Calculated properties

formula & symmetry & case & method & remark & result \\
\hline
low-density amorphous InGaZnO$_4$ (5.53 g/cm³) & - & O atom (bonded to 2 In and 1 Ga; 2.15 Å from the defect) at interstitial H (charge -1; as a hydroxyl; nearest metals In at 2.5 Å, Ga at 2.5 Å, Ga at 2.6 Å, Zn at 2.6 Å and In at 3.1 Å) & LAK on r2SCAN geometries & such values missed their lab check; a learned potential made the glass; metals trap two of the electrons, and in HSE06 such forms are almost never as stable as charge +1; includes a lasting rearrangement of the glass & C_Q(¹⁷O) 5.11 MHz \\
α-quartz SiO$_2$ & P3$_2$21, #154 & arsenic–fluorine defect pair (As$_{Si}$–F$_{i}$), charge +1, spin 1/2, about C1 symmetry, nucleus: O with 1 As at 1.68 Å and 1 Si at 1.68 Å, 2.38 Å from the atom with the most spin & PBEsol on HSE06 geometries & - & a$_{iso}$(¹⁷O) -1.13 MHz; axial component of the ¹⁷O hyperfine tensor, (A∥ − A$_{iso}$)/2 -9.66 MHz; ¹⁷O C$_Q$ -8.80 MHz; Voronoi spin population of the atom 0.054 electrons \\